First-principles data

Compound & Symmetry & Functional & Distance between the nearest molybdenum and oxygen atoms [angstrom] & Distance between the nearest copper and oxygen atoms [angstrom] \\
\hline
Cu4Mo5O17 & P-1 & DFT-r2SCAN & 1.72 & 1.94 \\